Task: estimate the rev-vdW-DF2 result for a single copper adatom on the clean tantalum-terminated (0001) surface of θ-TaN.
Answer: d_min(adatom–Ta) at the lowest-energy adsorption site 2.61 Å, adsorption height at the most stable site, measured from the clean surface's topmost atom 1.96 Å, Bader charge at the preferred adsorption site -0.38 e and abs(μ_spin) on the adatom (Hirshfeld, lowest site) 0.00 Bohr magnetons

Task: estimate the PBEsol result for a single Cu adatom on the Ta_0.75Ti_0.25 top layer of Ta(110) (remark: the added element's arrangement is assumed).
Answer: d_min(adatom–Ta) at the lowest-energy adsorption site 2.56 Å, adsorption height at the most stable site, measured from the clean surface's topmost atom 1.86 Å, Bader charge at the preferred adsorption site -0.46 e and abs(μ_spin) on the adatom (Hirshfeld, lowest site) 0.00 Bohr magnetons